Compound  Symmetry  Case  Functional  Remark  Result
polar Pca2₁ ZrO2 containing Sc on 6.25% of cation sites together with compensating O-site vacancies on 1.56% of O sites  -  (111) film, in-plane biaxial strain +3%, a single quasi-random Zr30Sc2O63 configuration  DFT (LDA)  not checked against measurements  mean static k value at fixed strain 35.9; static dielectric constant normal to the film at fixed strain 40.4; ε_∞ (mean) 5.42; static dielectric constant for E ∥ a (long axis), clamped cell 22.7; clamped static relative permittivity along b 35.2; static dielectric tensor component ε_33 at fixed strain, with 3 along the polar axis c 49.8
N_O in low-density a-InGaZnO4 (4.75 g/cm³)  -  oxygen position formerly bound to one zinc (2.06 Å) and two indium atoms (2.07, 2.09 Å)  DFT-HSE06  a learned potential made the glass; not checked against measurements, and a related check on crystals missed; a single hole may be bound too weakly; one site in one model  (+1/0) CTL below the CBM 1.06 eV; (0/−1) CTL below the CBM 0.66 eV; (+1/0) CTL above the VBM 1.18 eV; (0/−1) CTL above the VBM 1.58 eV
amorphous In-Ga-Zn oxide (In:Ga:Zn = 1:4:1)  -  Ga atom (bonded to 4 O at 1.84 to 1.89 Å) (the lower in coupling of 2 such), defect-free, quenched sample 2  DFT-r2SCAN  such values missed their lab check; a learned potential made the glass  C_Q(⁷¹Ga) -17.6 MHz; η (EFG) 0.84
the reaction AlClI* → AlI* + Cl* on Al/Ni-terminated NiAl(110)  -  -  harmonic transition-state theory on rev-vdW-DF2  this method missed its lab check on barriers  log₁₀ of the forward rate constant k_f (s⁻¹) at 200 °C 7.2; log₁₀ of the forward rate constant k_f (s⁻¹) at 300 °C 8.1; log₁₀ of the forward rate constant k_f (s⁻¹) at 400 °C 8.8; 300 °C reverse rate constant per site at unit coverages, log10(k/s⁻¹) 12.2
a free-standing (101) film of 8 cation layers cut from polar orthorhombic (Pca21) ZrO2  -  polar axis c, with 3 HCl taken up on each face per 37 Å² cell  one-shot HSE06 on r²SCAN+rVV10 orbitals and geometries  not checked against measurements; it may have no barrier to the lower form; sensitive to the arrangement of H; only metastable; the k-mesh can miss a band edge  electron affinity from the bulk CBM at the positive polar surface 3.76 eV; bulk-based EA of the negatively polarized surface 4.14 eV
cubic aluminium  Fm-3m  isolated [110] wire in vacuum, 2.66 nm in diameter,, longitudinal transport at 300 K, 99 atoms per period, from projections onto atom-centered spheres  DFT-r2SCAN  the k-mesh may miscount a channel  ballistic conductance projected onto the under-coordinated atoms, normalised to the total 33.0 %
bare Ru(0001)  -  C atom (in C10H24N3W; bonded to 3 H and N; one of 2 alike) of reacted W(NtBu)2(NMe2)2 (split into C10H24N3W (on Ru) and C2H6N (on Ru)), coverage 0.63 per nm²  r²SCAN ΔSCF on r²SCAN+rVV10 geometries  its lab check passed, but had no case like this; other products may be lower  C 1s BE (vs. E_F, one-point calibration to experiment) 285.49 eV
bare a-Al2O3 slab  -  reaction Al* + CF3COOH(g) → Al(CF3COO)* + H* (on O) at a top Al atom (originally bonded to 3 O), surface area of 1.11 nm² per cell  r²SCAN+rVV10  not checked against measurements; one patch of a glass that a learned potential made  reaction energy ΔE for taking up the ligand -2.89 eV
Si-terminated NbSi2(10-12) with an adsorbed F atom  -  -  r²SCAN+rVV10//rev-vdW-DF2  the same calculation in rev-vdW-DF2 missed its lab check on binding energies  Gibbs adsorption energy within the harmonic approximation at 200 °C and 10 Pa -4.04 eV; Gibbs adsorption energy within the harmonic approximation at 300 °C and 10 Pa -3.83 eV; Gibbs adsorption energy within the harmonic approximation at 400 °C and 10 Pa -3.62 eV
intact Hf–O bond near the amorphous HfO2/amorphous InGa3Zn2O8 interface  -  3.0 Å into the amorphous HfO2 from interface 1, total charge 0, reaction: Hf-O + H2O → Hf-OH + H-O  HISS  one path at one site in one model; a route with other bond changes is lower; an end point may not be fully relaxed; may include a change elsewhere in the stack; the path dips below its start; the reactants have a lower arrangement; not checked against measurements  E_a (forward) 0.97 eV
alpha-quartz silicon dioxide  -  complex formed by a native O interstitial and substitutional Sn on the Si site, charge +2, spin 1, about C1 symmetry, nucleus: Si with 4 O at 1.56 to 1.92 Å, 2.77 Å from the atom with the most spin  PBEsol on HSE06 geometries  -  net spin within the atom's Voronoi cell 0.024 electrons
hydroxyl-covered monoclinic HfO2(-111) with OH densities of 2.3 nm⁻² (terminal) and 2.3 nm⁻² (bridging)  -  surface Hf atom (bonded to 6 O, and to F of the adsorbate; 1.9 Å below the adsorbate-free surface's top heavy atom) beside intact adsorbed SF6, adsorption density 0.76 nm⁻²  HSE06 ΔSCF on r²SCAN+rVV10 geometries  its lab check passed, but had no case like this; less sure for a transition metal in a compound  ΔBE(Hf 4f7/2) vs. the substrate peak -0.08 eV
cubic indium(III) antimonide  F-43m  tensile loading in the [100] direction, uniaxial stress state  DFT-r2SCAN  this method missed its lab check  tensile σ_ideal (first true-stress peak) 10.5 GPa; normalised ideal strength σ_id/E 0.261
rutile titania  -  substitutional Nb on the Ti site, μ_i = μ_i(pure element) for every species  rev-vdW-DF2 with HSE06 band edges  not checked against measurements  energy of defect formation with the Fermi level at the gap centre 0.29 eV; equilibrium charge state for a mid-gap Fermi level 1 e
cubic Cd1 O4 Pd3  Pm-3n  cell and coordinates from the r²SCAN meta-GGA  PBEsol + Boltzmann transport with a constant mean free path  the same calculation in r2SCAN missed its lab check; it has a gap, or nearly one, in some functional, so may be no metal; the mean Hall coefficient's sign depends on the scattering that is assumed  ordinary R_H at 295 K (low-field limit, negative if electron-like) -17.2 ×10⁻¹⁰ m³/C
a vacancy of O at the 180° domain wall on (110) in polar orthorhombic (Pca21) Hf0.5Zr0.5O2  -  with the tetragonal pattern reversed and the polar layers in register, cations ordered in planes that alternate along c, charge +2, defect at (0.25, 0.25, 0.25) of the non-polar parent's cell, 4-fold O site, one defect per 74 Å² of wall, wall moving with oxygen crossing the cation plane  LDA on r²SCAN+rVV10 geometries  not checked against measurements; depends on the cell's width; a lower path may be missing; uncorrected for its images' field, which can attract the wall  barrier to the wall stepping through the defect in the more favourable direction 0.523 eV; barrier to the wall stepping through the defect in the less favourable direction 0.536 eV; overall energy barrier for the domain wall to pass the defect, easier direction 0.523 eV; overall DW propagation barrier across the defect site (harder direction) 0.566 eV